With r²SCAN, we obtain for C at the Σ9 (114)[1-10] symmetric tilt grain boundary in fcc Rh (interstitial, 3.26 solute atoms per nm²) a shortest C-Rh distance of 2.02 Å, a Bader charge of the C solute of -0.56 e and an expansion normal to the boundary, relative to the clean one of 0.16 Å.